{"compound": "Pd3Te8", "space_group": "R-3", "system": "Sn substituting for Pd, 1 in 9", "method": "WC", "near-Fermi-level density of states (DOS, window half-width ≈ 0.4 eV) [states/eV per atom]": 0.549}
{"compound": "cubic dititanium carbide", "method": "PBEsol", "near-Fermi-level density of states (DOS, window half-width ≈ 0.4 eV) [states/eV per atom]": 0.522}
{"compound": "ordered Hf0.5Zr0.5N", "space_group": "P-6m2", "system": "neutral vacancy on the Hf sublattice (V_Hf), 48-atom supercell", "method": "HSE06", "near-Fermi-level density of states (DOS, window half-width ≈ 0.4 eV) [states/eV per atom]": 0.207}
{"compound": "hcp aluminum", "method": "PBEsol", "near-Fermi-level density of states (DOS, window half-width ≈ 0.4 eV) [states/eV per atom]": 0.426}
{"compound": "MoIrCo3Ni3", "space_group": "P-4m2", "system": "Ni-site Pt (Pt_Ni) (next to 4 Co, 4 Ir and 4 Ni), sublattice concentration 1/12", "method": "PBEsol", "near-Fermi-level density of states (DOS, window half-width ≈ 0.4 eV) [states/eV per atom]": 1.324, "electron spin polarization in an energy window around EF [%]": -17.07, "net spin magnetic moment per cell [μ_B]": 13.94, "maximum local spin moment [μ_B]": 0.972}
{"compound": "SrMg2Rh2", "space_group": "I4/mmm", "system": "Mg-site Li (Li_Mg), sublattice concentration 1/10", "method": "HSE06", "near-Fermi-level density of states (DOS, window half-width ≈ 0.4 eV) [states/eV per atom]": 0.340}
{"compound": "Ga6AlSn", "space_group": "P4/mmm", "method": "PBEsol", "remark": "doubtful", "near-Fermi-level density of states (DOS, window half-width ≈ 0.4 eV) [states/eV per atom]": 0.477}
{"compound": "Ti2CSi", "space_group": "P63/mmc", "system": "Ga substituting for Si, 1 in 8", "method": "LDA", "near-Fermi-level density of states (DOS, window half-width ≈ 0.4 eV) [states/eV per atom]": 0.375}
{"compound": "Ag7Al", "space_group": "Fm-3m", "system": "Al-site Si (Si_Al), sublattice concentration 1/4", "method": "PBEsol", "near-Fermi-level density of states (DOS, window half-width ≈ 0.4 eV) [states/eV per atom]": 0.252}
{"compound": "Y3Ru3Ga8", "space_group": "C2/m", "method": "r²SCAN", "near-Fermi-level density of states (DOS, window half-width ≈ 0.4 eV) [states/eV per atom]": 0.490}
{"compound": "RuCo8S8", "space_group": "I4/mmm", "system": "S-site Te (Te_S) (4-fold site), sublattice concentration 1/16", "method": "mBEEF", "near-Fermi-level density of states (DOS, window half-width ≈ 0.4 eV) [states/eV per atom]": 0.482}
{"compound": "Fe3Ga2SiGe3", "space_group": "Cmcm", "method": "HSE06", "near-Fermi-level density of states (DOS, window half-width ≈ 0.4 eV) [states/eV per atom]": 0.170}